{"compound": "ZnV3O8", "space_group": "#45", "system": "(010) surface plane, top layer half a layer of O, then half a layer of O and O", "method": "r2SCAN+U", "magnetic moment within the atomic spheres of the uppermost V atoms [Bohr magnetons]": 0.01}
{"compound": "CoFeO(PO4)", "space_group": "#62", "system": "(001) surface plane, top layer 2 O, then Fe", "method": "r2SCAN+U", "magnetic moment within the atomic spheres of the uppermost Fe atoms [Bohr magnetons]": 3.70, "magnetic moment within the atomic spheres of the uppermost Co atoms [Bohr magnetons]": 2.54}
{"compound": "EuBi2O4I", "space_group": "P4/mmm", "system": "(001) surface, ending in half a plane of I over Bi", "method": "r²SCAN", "magnetic moment within the atomic spheres of the uppermost Eu atoms [Bohr magnetons]": 6.01}
{"compound": "Ti3VC3", "space_group": "#63", "system": "(010) surface plane, top layer Ti, then Ti2C3", "method": "r²SCAN", "magnetic moment within the atomic spheres of the uppermost V atoms [Bohr magnetons]": 0.62}
{"compound": "Sc2CoSi2", "space_group": "#12", "system": "(010) surface plane, top layer Sc2CoSi2, then Sc2CoSi2", "method": "r²SCAN", "magnetic moment within the atomic spheres of the uppermost Co atoms [Bohr magnetons]": 1.31}
{"compound": "L10 FePt", "space_group": "P4/mmm", "system": "(100) surface, ending in half a plane of Fe over Pt", "method": "r²SCAN", "magnetic moment within the atomic spheres of the uppermost Fe atoms [Bohr magnetons]": 3.28, "magnetic moment within the atomic spheres of the uppermost Pt atoms [Bohr magnetons]": 0.43}
{"compound": "LaScSb", "space_group": "#139", "system": "(101) surface plane, top layer half a layer of Sc, then La", "method": "r2SCAN+rVV10", "magnetic moment within the atomic spheres of the uppermost Sc atoms [Bohr magnetons]": 0.56, "magnetic moment within the atomic spheres of the uppermost La atoms [Bohr magnetons]": 0.20}
{"compound": "NiPSe3", "space_group": "#12", "system": "(131) surface plane, top layer P, then Ni2Se6", "method": "r2SCAN+rVV10", "magnetic moment within the atomic spheres of the uppermost Ni atoms [Bohr magnetons]": 0.74}
{"compound": "GdMoO4", "space_group": "#141", "system": "(100) surface plane, top layer O, then GdMoO2", "method": "r2SCAN+U", "magnetic moment within the atomic spheres of the uppermost Gd atoms [Bohr magnetons]": 6.85, "magnetic moment within the atomic spheres of the uppermost Mo atoms [Bohr magnetons]": 0.40}
{"compound": "Fe10O11", "space_group": "#2", "system": "(010) surface plane, top layer O, then Fe and O", "method": "r2SCAN+U", "magnetic moment within the atomic spheres of the uppermost Fe atoms [Bohr magnetons]": 3.26}
{"compound": "MnPt3O6", "space_group": "#65", "system": "(100) surface plane, top layer half a layer of Pt, then 2 O", "method": "r²SCAN", "magnetic moment within the atomic spheres of the uppermost Mn atoms [Bohr magnetons]": 3.84}
{"compound": "BaMn2Bi2", "space_group": "#139", "system": "(101) surface plane, top layer half a layer of Ba, then Mn", "method": "r2SCAN+rVV10", "magnetic moment within the atomic spheres of the uppermost Mn atoms [Bohr magnetons]": 4.25}
{"compound": "Eu2Ge", "space_group": "#62", "system": "(001) surface plane, top layer Eu, then Ge", "method": "r²SCAN", "magnetic moment within the atomic spheres of the uppermost Eu atoms [Bohr magnetons]": 6.87}
{"compound": "Bi2NiMnO6", "space_group": "#15", "system": "(111) surface plane, top layer O (out of Bi2O2), then Bi2O (out of Bi2O2) and O", "method": "r2SCAN+U", "magnetic moment within the atomic spheres of the uppermost Ni atoms [Bohr magnetons]": 1.67, "magnetic moment within the atomic spheres of the uppermost Mn atoms [Bohr magnetons]": 2.67}
{"compound": "Zn2Fe(PO4)2·4H2O", "space_group": "#14", "system": "(102) surface plane, top layer O, then H", "method": "r2SCAN+U", "magnetic moment within the atomic spheres of the uppermost Fe atoms [Bohr magnetons]": 3.40}
{"compound": "Y2FeGa8", "space_group": "#123", "system": "(101) surface plane, top layer half a layer of Ga, then Ga and Y", "method": "r²SCAN", "magnetic moment within the atomic spheres of the uppermost Fe atoms [Bohr magnetons]": 2.35}